Computed values

According to r²SCAN, the gallium tin oxide Ga4SnO8 [C2/m] (at 300 K) has a grain-interior phonon thermal conductivity parallel to a at 100 nm grain size of 4.9 W/m·K, a κ_L ∥ b (within one 100 nm grain) of 13 W/m·K and an intragranular κ_lat along the c axis (grain size 100 nm) of 6.2 W/m·K.